Crystal, Symmetry, System, Theory, Energy change ΔE on forming the pair from isolated defects [eV]
SbSe11Cl6, P1, middle pair, MACE-MPA-0+D3(BJ) (machine-learned potential), 0.483
Al8 Cu7 Ir1 O16, No. 12, near configuration, PET-OMat-S (machine-learned potential), -1.016